Computed values

| Crystal | Symmetry | Functional | Remark | Highest optical phonon frequency at Γ [cm^-1] |
|---|---|---|---|---|
| AgAlMg | Cmcm | EAM (force field) | without LO-TO splitting | 300 |